Simulation summary

Calculations on gaseous ClO2F⁻ (doublet, much stretched, anion of: fluorodioxochlorine) with ωB97X-D3(BJ) yield a minimum Cl-O distance of 1.484 Å and a chlorine–fluorine distance of 2.319 Å.